DFT results

crystal  space group  method  formation energy referenced to the I4̄2m phases of Cu₂CdSiTe₄ and Ag₂CdSiTe₄ [meV per atom]
AgCdCuSiTe₄  C2  DFT (r2SCAN)  0.415